Calculated properties

Calculations on Fe in an interstitial position in wurtzite GaN (charge +1, spin 3/2, about C3v symmetry, nucleus: Ga with 4 N at 1.94 to 1.95 Å, 3.83 Å from the atom with the most spin, mean of 3 alike) with PBEsol on HSE06 geometries yield a C$_{Q}$(⁶⁹Ga) of -3.70 MHz and an atomic spin population (Voronoi partitioning) of 0.002 electrons.
Calculations on Fe at the Ga position in monoclinic Ga$_{2}$O$_{3}$ (charge +1, spin 2, on the Ga site with 6 O at a mean 2.00 Å, about C1 symmetry, nucleus: Ga with 4 O at 1.82 to 1.90 Å, 3.32 Å from the atom with the most spin) with PBEsol on HSE06 geometries (remark: the ground state is unsure) yield a C$_{Q}$(⁶⁹Ga) of 21.2 MHz and an atomic spin population (Voronoi partitioning) of 0.007 electrons.